Computed values

With r2SCAN meta-GGA, we obtain for the Ti-doped (21-31) twin boundary in hcp Ru (substitutional solute on the Ru site, 1.07 atoms nm⁻²) a minimum Ti–Ru separation of 2.49 angstrom, a Ti solute Bader net charge of 1.46 e and a grain boundary expansion relative to the clean boundary, measured along the boundary normal of 0.02 angstrom.
With optB88-vdW//rev-vdW-DF2, we obtain for the BN(a) → B(a) + N(a) dissociation step on the Mo(110) facet (remark: not checked against measurements) a reaction energy with each species adsorbed separately of 0.49 eV.
With ωB97X-D3(BJ), we obtain for the gas-phase reaction Ru(C2H5)Cp(CO)2 + SiH(NH2)3 → RuHCp(CO)2 + Si(NH2)3(CH2CH3) (second reactant: a molecular model of a hydride on nitride; surface modeled: silicon nitride) a Ru-H bond length in the first product (bond formed by the reaction) of 1.58 angstrom, a Ru-H Mayer BO (bond formed, product 1) of 0.82, a charge on Ru in the first product from Hirshfeld population analysis of 0.26 e, a new Si–C bond length in the second product of 1.87 angstrom, a Si–C Mayer bond order in the second product (new bond) of 1.07 and a Hirshfeld partial charge q(Si) in the second product of 0.44 e.
With LAK on r²SCAN geometries, we obtain for an In atom (bonded to 5 O; 3.78 Å from the defect) at an O vacancy (charge +2; the missing O was bonded to 1 In, 1 Ga and 2 Zn; nearest metals Zn at 2.4 Å, In at 2.5 Å, Zn at 2.7 Å, Zn at 2.9 Å and Ga at 3.0 Å) in amorphous In-Ga-Zn oxide (In:Ga:Zn = 1:1:2) (remark: such values missed their lab check, which had only other elements; a learned potential made the glass; includes a lasting rearrangement of the glass; the sign means little, as η is near 1) a nuclear quadrupole interaction constant C_Q(¹¹⁵In) of 336 MHz.
With transition-state theory on HSE06-D3(BJ)//r²SCAN+rVV10, we obtain for the reaction [C2H3O2]* + MoO2Cl2 → Cl* + [C2H3O2]MoO2Cl at a full inhibitor layer of acetic acid (bound by AcOH + OH* → C2H3O2* + H2O; 3.4 per nm²), less one molecule per cell, on model native oxide of W: a-WO3, 4.1 OH nm⁻² (1.46 nm² periodic slab, gas held at 10 Pa) (remark: not checked against measurements; from a constrained structure, not a true saddle; one patch of a glass that a learned potential made; with estimated vibrations) a lg(r_net / s⁻¹) per site, competing pathways excluded, T = 250 °C of -13.1, a lg(r_net / s⁻¹) per site, competing pathways excluded, T = 400 °C of -10.3 and a lg(r_net / s⁻¹) per site, competing pathways excluded, T = 550 °C of -8.4.
Calculations on a C atom (in C2H5Cl3Ta; bonded to 3 H and C) of the adsorbed product of the step O-TaCl4* + BEt3 → O-TaEtCl3* + BEt2Cl (earlier: TaCl5 binds at O-H and loses Cl as HCl) on (101) face of alpha-cristobalite SiO2 carrying 4.9 hydroxyls per square nanometre as single silanols (adsorbed at an areal density of 0.61/nm²) with HSE06 ΔSCF on r²SCAN+rVV10 geometries (remark: not checked against measurements; the product may have lower forms) yield a core-level C 1s binding-energy shift (relative to C bonded to 3 H and C in gaseous BEt3) of 0.05 eV.
With r2SCAN meta-GGA, we obtain for the asymmetric 46.8° grain boundary (1 -12 8)/(14 -3 2) (Σ19) in CsCl-type NiAl (remark: not checked against measurements) a specific grain boundary energy of 1.4 J m⁻².
With RPBE, we obtain for an isolated nickel adatom on a two-layer pseudomorphic nickel film on the (0001) surface of cobalt (remark: the same calculation in r2SCAN+rVV10 missed its lab check on metal adatoms; the added element's arrangement is assumed) an adsorption energy relative to the free atom (negative = bound) of -3.180 eV.
Calculations on the Ge + I system (two neutral atoms in free space) (lowest-energy state found, μ > 0 for I(δ+) polarity) with scalar-relativistic r²SCAN yield a dipole moment with the atoms 2.2 Å apart of 0.48 D.
With TASK, we obtain for interstitial H near the Al2O3/Al0.25Ga0.75N(0001) interface (4.6 Å into the Al0.25Ga0.75N from interface 1, the Ga face, (0001), of Al0.25Ga0.75N against Al2O3, bonded to 1 N at charge +1, bonded to 1 Al + 2 Ga at charge -1) (remark: one site in one model; shallow levels aren't counted; its depth differs with its charge) a lowest-energy charge state with the Fermi level at the Al0.25Ga0.75N valence band edge of 1 e and a charge state with the lowest formation energy for EF at the CBM of Al0.25Ga0.75N of -1 e.
With HSE06 hybrid DFT, we obtain for a Si dangling bond (backed by two Si and one O) with added H near the interface of SiO2 on Si(001) (model 3) (z = 0.8 Å into Si, with z = 0 at interface 2) (remark: one site in one model; a lower structure may be missing; this method missed its lab check) an E(products) − E(reactants) for passivation by atom exchange with molecular H2, with εF at silicon midgap of -1.07 eV.
With HSE06 band edges on the r²SCAN+rVV10 line-up, we obtain for a slab of Pca2_1 Hf0.5Zr0.5O2(111) in contact on both sides with the (111) surface of short-circuited vanadium electrodes (monodomain ferroelectric 6 cation layers thick, bcc V strained to be commensurate with it, ordered cation sublattice, sharp interfaces, zero of polarization at cubic fluorite) (remark: this method missed its lab check; an electrode reconstructed) an electron SBH at the interface on the tail side of the polarization vector of 1.39 eV, a Φn (P pointing toward the interface) of 1.59 eV, a p-type SBH (polarization away from the interface) of 4.34 eV and a hole Schottky barrier height with polarization pointing toward the interface of 4.15 eV.
Calculations on chlorine transfer from adsorbed Ta(NH2)Cl to the N-terminated ε-TaN(10-11) surface to form adsorbed Ta(NH2) with optB88-vdW//rev-vdW-DF2 (remark: this method puts whole depositions too far uphill) yield a reaction energy with each species adsorbed separately of 0.23 eV.
Calculations on the gas-phase reaction [TiH4]2 → 2 TiH4 with PBE0-D3(BJ) (remark: not checked against measurements) yield a 298 K dissociation enthalpy of 193.4 kJ mol⁻¹ and a ΔS_rxn at 298 K and 1 bar of 130 J/(mol K).
Calculations on C atoms dispersed at random in the lattice interstices of CoSi2 in Fm-3m, no. 225 (2.9 per 100 host sites, initial site from a DFT search) with DFT (PBEsol) (remark: the interstitials may not be on their most stable site) yield an rms displacement u_rms of atoms from their lattice sites of 0.14 angstrom, a largest principal strain against the perfect crystal at equal volume (in any cell, uncertain by up to 2 points) of 1.9 %, an average number of Si neighbors per interstitial atom of 2 and an average number of Co neighbors per interstitial atom of 2.
Calculations on ZrB2 in P6/mmm, no. 191 (structure type AlB2, shear plane (11-22), shear direction [11-2-3], other σij = 0) with r2SCAN meta-GGA (remark: not checked against measurements; in r2SCAN an instability sets in before the peak) yield an engineering shear strain γm corresponding to the stress maximum of 35 %.